Pb$_{15}$Zr$_{16}$O$_{45}$(TeO$_3$) in C2, (10$\bar{1}$) face by DFT-r2SCAN → surface energy 1.1 J/m²
Sr$_2$InAlO$_5$ (011) surface in Ima2 by DFT-r2SCAN (remark: may be polar) → surface energy 1.4 J/m²
LiZrTiTaC$_2$S$_2$ (0001) surface in R3m by DFT-r2SCAN → surface energy 0.8 J/m²
germanium disulphide (110) surface in I$\bar{4}$2d by DFT-r2SCAN → surface energy 0.5 J/m²
columbite-type tin(IV) oxide (111) surface by DFT-r2SCAN → surface energy 1.5 J/m²
(001) Mn3Rh4PdAgIn3 surface in P4/nmm by DFT-r2SCAN → surface energy 1.0 J/m²
HfV$_2$Ga$_4$ (112) surface in I4/mmm by DFT-r2SCAN → surface energy 1.8 J/m²
Ag$_8$Al$_7$MoF$_{32}$ (221) surface in P$\bar{1}$ by DFT-r2SCAN → surface energy 0.5 J/m²